Calculated properties

r2SCAN+rVV10 run on monoclinic (P21/c) ZrO2 with La on 3.12% and Y on 3.12% of cation sites and compensating vacancies on 1.56% of O sites, stress-free, one quasi-random Zr30LaYO63 cell finished: density = 5.813 g/cm³, effective polar phonon frequency = 338 cm-1
RPBE on r2SCAN geometries run on RuAl (space group Pm-3m), Cu migration by the vacancy mechanism, on Al's site, paired with a vacancy of Al, rich limits set by the pure elements or spontaneous vacancies, ignoring other compounds (remark: the same calculation in r2SCAN missed its lab check; a structure wasn't relaxed in its final electronic state; an upper bound; the vacancy wasn't relaxed in its final electronic state; diffusion in real samples may be far faster) finished: activation energy of diffusion with equilibrium vacancies (Ru-rich) = 5.07 eV, activation energy of diffusion with equilibrium vacancies (Al-rich) = 6.34 eV
harmonic transition-state theory on optB88-vdW//rev-vdW-DF2 run on decomposition of chemisorbed or physisorbed CNH to surface-bound CN and H on Al/Co-terminated CoAl(110) (remark: the same calculation in rev-vdW-DF2 missed its lab check on barriers) finished: log10 of the forward rate constant in s⁻¹ (200 °C) = 8.0, log10 of the forward rate constant in s⁻¹ (300 °C) = 8.9, log10 of the forward rate constant in s⁻¹ (400 °C) = 9.6, log10 of the backward rate constant in s⁻¹ (300 °C, per site at unit coverages) = 3.9
PBEsol + Boltzmann transport with a constant mean free path run on Lu-Au-Al compound LuAu3Al7 (space group R-3c, no. 167), r2SCAN structure (remark: the same calculation in r2SCAN missed its lab check; so anisotropic that a polycrystal's value can lie far from the mean) finished: ordinary weak-field Hall coefficient at 295 K (negative if electron-like) (field along a) = 10.9 ×10⁻¹⁰ m³/C, ordinary weak-field Hall coefficient at 295 K (negative if electron-like) (field along c) = 5.25 ×10⁻¹⁰ m³/C, ordinary weak-field Hall coefficient at 295 K (negative if electron-like) (averaged over directions) = 9.03 ×10⁻¹⁰ m³/C
DFT (r2SCAN) run on amorphous InGaZnO4 with a low mass density of 4.75 g cm⁻³, O atom (of a hydroxyl; neighbours Ga at 1.81 Å (which has 4 O), Zn at 1.98 Å (4 O); H at 0.966 Å; 0.97 Å from the defect) at interstitial H (charge +1; as a hydroxyl; nearest metals Ga at 2.4 Å, Zn at 2.6 Å, Ga at 3.2 Å, In at 3.2 Å and Ga at 3.4 Å) (remark: such values missed their lab check; a learned potential made the glass; includes a lasting rearrangement of the glass; the sign means little, as η is near 1) finished: quadrupole coupling C_Q of ¹⁷O = 7.47 MHz, field-gradient asymmetry η = 0.94
r2SCAN+rVV10 run on layered hexagonal Al0.75Sc0.25N alloyed with La (8.33% of the cation sublattice), flat layers imposed, clamped to the wurtzite phase's (0001) plane at 0% biaxial strain, one quasi-random Al32Sc12La4N48 cell finished: effective coordination number of N = 3.2, mean bond length of N = 1.892 Å
r2SCAN+rVV10 run on clean Ru(0001), inhibitor layer of N,N-dimethylaniline (bound by PhNMe2 → C8H10N* + ½ H2), 1.57 nm² cell, 0.6 molecules per nm² finished: work function = 4.08 eV
PBEsol ΔSCF on r2SCAN+rVV10 geometries run on α-cristobalite SiO2(101) slab terminated by 2.4 Me3SiO and 2.4 OH groups per nm² of surface, O atom (in a molecule with no bond to the surface; bonded to H and C; accepting an H bond from O, donating an H bond to O) of intact adsorbed MeOH, coverage 0.61 per nm² (remark: not checked against measurements; one of several forms of this termination) finished: core-level O 1s binding-energy shift (relative to O bonded to H and C in gaseous MeOH) = -1.35 eV
r2SCAN molecular dynamics run on SiC (space group P6_3mc, no. 186), silicon recoil atom, 4H polytype, on one of the polytype's inequivalent sites, bonded to 4 C, 192-atom cell at 0 K, kicked along [0 1 -1 0.21], 68° from pointing at a bonded neighbour, on a line that passes 1.7 Å from the Si atom 2.6 Å ahead, one trajectory after a recoil of 24.8 eV finished: time of the highest potential energy = 48.3 fs, distance of the struck atom from its site (at the highest potential energy) = 3.02 Å, closest C-C approach in the cell = 2.64 Å, closest C-Si approach in the cell = 1.62 Å, closest Si-Si approach in the cell = 1.96 Å
PBE0-D3(BJ) run on gas-phase reaction [IrCl(cod)]2 → 2 IrCl(cod), cod: 1,5-cyclooctadiene (remark: not checked against measurements) finished: dissociation enthalpy at 298 K = 237.4 kJ/mol, reaction entropy at 298 K and 1 bar = 221 J/(mol K)
DFT (r2SCAN) run on Sr-doped polar orthorhombic ZrO2 (Pca2₁) with Sr on 9.38% of cation sites and charge-compensating vacancies on 4.69% of O sites, stress-free, one quasi-random Zr29Sr3O61 cell (remark: not checked against measurements) finished: mean optical permittivity = 4.80
transition-state theory on HSE06-D3(BJ)//r2SCAN+rVV10 run on NH2/NH-terminated amorphous Si3N4 (4.3 NH2/nm², 4.3 NH/nm²), reaction [C2H3O2]* + Ti(NMe2)4 → NMe2* + [C2H3O2]Ti(NMe2)3 (Ti(NMe2)4 = tetrakis(dimethylamido)titanium) at a full inhibitor layer of acetic acid (bound by AcOH + NH2* → C2H3O2* + NH3; 4.3 per nm²), 1.16 nm² cell, gas at 10 Pa (remark: not checked against measurements; its edge-sharing tetrahedra may be unusually reactive; one patch of a glass that a learned potential made; the slab has a lower form; with estimated vibrations) finished: log10 of the net rate per site in s⁻¹, ignoring competing reactions (150 °C) = -31.9, log10 of the net rate per site in s⁻¹, ignoring competing reactions (250 °C) = -26.7, log10 of the net rate per site in s⁻¹, ignoring competing reactions (350 °C) = -23.2
DFT (r2SCAN) run on Al segregant at the Ti-terminated Ir(111)/TiN(111) coincidence interface, one solute atom per 1.02 nm², matched at 16:13 surface cells, rotated by 13.9°, TiN strained by 0.8% and 0.8% (remark: this method missed its lab check; an idealized interface, with no sites tried inside the TiN; the conductor would break within itself first) finished: Rice-Wang change in the work of separation per solute atom (negative if embrittling) (solute on the Ir fracture surface) = -0.50 eV, change in the work of separation per area (solute on the Ir fracture surface) = -0.08 J/m²
r2SCAN+rVV10 run on unsupported (110) nanosheet comprising 7 cationic layers of orthorhombic Pca21-Hf0.5Zr0.5O2, polar axis c, Hf and Zr in alternate planes, bare (remark: not checked against measurements) finished: mean cation Bader charge in cation layer 7 (counted from the face with the higher vacuum level) = 2.59 e
LAK on r2SCAN geometries run on amorphous In-Ga oxide (In:Ga = 3:1), O atom (bonded to 4 In; 3.16 Å from the defect) at an O vacancy holding one H (charge +1; as H on metal; the missing O was bonded to 2 In and 1 Ga; nearest metals Ga at 1.8 Å, In at 2.6 Å, In at 2.6 Å, Ga at 2.9 Å and In at 3.6 Å) (remark: such values missed their lab check; a learned potential made the glass) finished: quadrupole coupling C_Q of ¹⁷O = -3.60 MHz
hybrid DFT (HSE06) run on MgO (magnesium oxide), nitrogen at the oxygen position, in its lowest form at each charge (remark: not checked against measurements) finished: relaxation volume (charge -1, Fermi level at the valence band top) = 5.0 Å³, relaxation volume (charge -1, Fermi level at the conduction band bottom) = -5.4 Å³, slope of the formation energy with tensile biaxial strain in the (001) plane (charge -1, Fermi level at the valence band top) = -71 meV/%, slope of the formation energy with tensile strain under uniaxial stress along [110] (charge -1, Fermi level at the valence band top) = -34 meV/%
scalar-relativistic r2SCAN run on F + Hf system (two neutral atoms in free space), lowest electronic state found, relative to the separate atoms (remark: not checked against measurements) finished: interaction energy (0.5 Å apart) = 939.3 eV, interaction energy (0.6 Å apart) = 509.7 eV, interaction energy (0.7 Å apart) = 282.2 eV
r2SCAN+rVV10 run on hydroxylated (-111) surface of monoclinic HfO2, with 2.3 terminal OH, 2.3 bridging OH and 2.3 H2O per nm², etch step *Hf + *OH + HF(g) + HF(g) → *Hf-F + HF(g) + H2O(g) (HF turning OH into H2O, with a second HF as the proton's relay), 1.31 nm² cell (remark: the saddle covers only a later part of the step) finished: Bader charge of the reacting O atom at the transition state = -1.23 e
r2SCAN-D4//ωB97X-D3(BJ) run on gas-phase dissociative ionization e⁻ + RhCp(CO)(PMe3) → RhCp(CO) + PMe3⁺ + 2 e⁻ (remark: not checked against measurements; a ground state's spin is unsure) finished: thermochemical threshold energy at 0 K = 10.24 eV
LDA on r2SCAN+rVV10 geometries run on unsupported (111) nanosheet comprising 5 cationic layers of orthorhombic Pca21-ZrO2, polar axis c, with 3 HCl taken up on each face per 46 Å² cell (remark: not checked against measurements) finished: energy of the crystal that it was cut from relative to the bulk monoclinic (P21/c) phase = 40.1 meV per cation
ωB97M-V//ωB97X-D3(BJ) run on gaseous Zn(NH2), name: amidozinc finished: Zn 4s share of the extra electron's orbital in the relaxed anion = 61 %, N 2p share of the extra electron's orbital in the relaxed anion = 20 %, N 2s share of the extra electron's orbital in the relaxed anion = 4 %, share of the extra electron's orbital in the relaxed anion that lies outside the free atoms' occupied shells = 14 %, root-mean-square radius of the extra electron's orbital in the relaxed anion = 2.2 Å
CCSD(T)//ωB97X-D3(BJ) run on the gas-phase dissociative electron attachment e⁻ + InH2F → InHF + H⁻ (remark: not checked against measurements) finished: thermochemical threshold energy at 0 K = 2.22 eV
DFT (r2SCAN) run on TiN(001)/HfO2(010)/TiN(001) heterostructure with HfO2 in the monoclinic phase, O atom (bonded to 3 Hf at 2.02 to 2.09 Å; 2.5 Å from the defect's centre; 4.3 Å into the monoclinic HfO2(010) from the electrode's outer plane) at interstitial O (2.1 Å into the monoclinic HfO2(010) from the electrode's outer plane) in a stack (remark: one small model of the interface; the stack has a lower, rebuilt form; includes a wider rearrangement of the stack; atoms move off their sites) finished: Bader charge of O (ground state) = -1.30 e, gain of electrons on the atom with a core hole (in the bands within about 1 eV of the Fermi level) = 0.00
ωB97M-V//ωB97X-D3(BJ) run on HfCl2 + I⁺ dissociation channel of isolated HfCl2I⁺ (remark: not checked against measurements; includes a large, rough spin-orbit shift) finished: dissociation energy at 0 K = 6.11 eV
RPBE run on cluster of 6 Rh atoms on Rh(111), unreacted with the surface (remark: the same calculation in r2SCAN+rVV10 missed its lab check; the program warned about an electronic state; its magnetic state differs between methods) finished: energy of the heaped or upright form less the flat-lying form = 0.96 eV
HSE06 on r2SCAN geometries run on a-InGaZnO (In:Ga:Zn = 1:3:2), Ga atom (neighbours O at 1.84, 1.84 and 1.90 Å; H at 1.55 Å; nearest metal Ga at 2.81 Å; 1.55 Å from the defect) at an O vacancy holding one H (charge 0; as H on metal; the missing O was bonded to 3 Ga; nearest metals Ga at 1.7 Å, Ga at 2.0 Å, Ga at 2.1 Å, Ga at 3.4 Å and Ga at 3.6 Å) (remark: not checked against measurements; a learned potential made the glass; this method's Ga and In couplings were 30 to 70% too small in two measured radicals; the isotropic part lacks core polarization; this form is never the stable one in HSE06) finished: isotropic ⁶⁹Ga hyperfine coupling = 344 MHz, principal ⁶⁹Ga hyperfine value (smallest in size) = 328 MHz, principal ⁶⁹Ga hyperfine value (middle in size) = 329 MHz, principal ⁶⁹Ga hyperfine value (largest in size) = 376 MHz
HSE06 on r2SCAN geometries run on amorphous Ga-Zn-O with Ga:Zn = 2:1, Ga atom (bonded to 5 O at 1.90 to 1.99 Å), defect-free, quenched sample 1 (remark: such values missed their lab check; a learned potential made the glass) finished: quadrupole coupling C_Q of ⁷¹Ga = -14.8 MHz
ωB97M-V/SMD//B3LYP-D4 run on the second transition state in the aqueous cleavage of the Si-N bond of Si(NH2)3-NHCH3 (a cluster model of SiCN) by water (helped by H3PO4), 3 further explicit waters, etchant at 1 mol/L, associative path; at this point: 2 H transfers finished: Si-N Wiberg bond order (bond to the leaving group) = 0.44, intrinsic atomic orbital charge on the central Si = 1.72 e, intrinsic atomic orbital charge on the leaving N = -0.62 e
r2SCAN molecular dynamics run on clean Cu(111), one impact of a neutral 50 eV Ar atom, incident along the normal, aimed at a point 0.1 Å from the middle of the widest gap between the top atoms, on a line that passes 1.36 Å from Cu at the top and 1.47 Å from Cu at the top, slab at 0 K, depths below the host's highest atom, negative above it (remark: one trajectory, not a mean) finished: kinetic energy of the slab (at 0.8 fs) = 0.00 eV, kinetic energy of the slab (at 5 fs) = 0.00 eV, kinetic energy of the slab (at 9.2 fs) = 0.00 eV, kinetic energy of the slab (at 13.4 fs) = 0.01 eV, kinetic energy of the slab (at 17.8 fs) = 0.14 eV, kinetic energy of the slab (at 21.6 fs) = 1.65 eV
DFT (r2SCAN) run on tetragonal P42/nmc Hf0.5Zr0.5O2 with Y substituting 6.25% of the cation sites and charge-compensating vacancies on 1.56% of the O sites, clamped to the polar phase's (111) plane at -2% biaxial strain, in its own lowest orientation, one quasi-random Hf15Zr15Y2O63 cell (remark: not checked against measurements; the tetragonal cell is distorted, and is tetragonal only on average) finished: mean optical permittivity = 4.79
LAK on r2SCAN geometries run on a-InGaZnO (In:Ga:Zn = 5:1:6), In atom (bonded to 6 O; 3.15 Å from the defect) at interstitial H (charge -1; as H on metal; nearest metals In at 1.9 Å, Zn at 1.9 Å, Zn at 3.0 Å, In at 3.1 Å and In at 3.3 Å) (remark: such values missed their lab check, which had only other elements; a learned potential made the glass; usually not the lowest form at this charge) finished: quadrupole coupling C_Q of ¹¹⁵In = -179 MHz
rev-vdW-DF2 run on SiN(CH3)2* dissociation to N(CH3)2* and Si* on CoSi(100) with mixed Co/Si termination (remark: not checked against measurements) finished: reaction energy (each species adsorbed separately) = -0.20 eV